First-principles data

With HSE06, we obtain for Ga2InScO6 [R3] (+2.4% (0001) biaxial strain, out-of-plane dimension fixed) a calculated electronic band gap of 3.72 eV. Calculations on Sn2SSe [Pmn2_1] (under biaxial strain of -1.5% in the (010) plane) with LDA (remark: doubtful: the gap is so narrow that the bands may be inverted) yield an orientationally averaged effective hole mass (harmonic average) of 0.203 m₀. Calculations on PbBaO2S [P4/mmm] (at 1.5 GPa) with PBE (remark: doubtful) yield a mean density of states in a window of roughly ±0.2 eV centred on E_F of 0.260 states/eV per atom. With PET-MAD-S 1.6 (machine-learned potential), we obtain for AlGa2N3 [Cm] an atomic volume of 11.1 Å3/atom. With optB88-vdW, we obtain for GaAgO2 [R-3m] (same cell size and shape as AgInO2) a G_H of 15.56 GPa, a VRH Young's modulus of 41.93 GPa, a C11 of 56.76 GPa, a C12 of 42.22 GPa, a C13 of 11.54 GPa and a C33 of 196.0 GPa. With PBE, we obtain for PbAu4SiP4 [Amm2] a mean density of states in a window of roughly ±0.2 eV centred on E_F of 0.313 states/eV per atom. With revTPSS, we obtain for InBNAs [Pmm2] a calculated electronic band gap of 0.00 eV. With PBE+D3, we obtain for CaSb2 [P2_1/m] (remark: doubtful: it includes the strain energy of another functional's geometry) a formation energy from the elements of -0.65 eV per atom. Calculations on rock-salt NaBr [Fm-3m] with r²SCAN yield a calculated electronic band gap of 5.03 eV. Experiment gives it a band gap of 7.5 eV (rock-salt, approximate). Calculations on shandite-type Pb2Pd3S2 (ε_[11-20] = +1%, uniaxial) with PBEsol yield a calculated electronic band gap of 0.00 eV. Calculations on ZnMgO2 [R3m] (at 6 GPa) with PBEsol yield a volumetric change of -4.048 %. Calculations on MgHgPtGd [F-43m] with PBE yield a net magnetization of 1.79 μB/atom.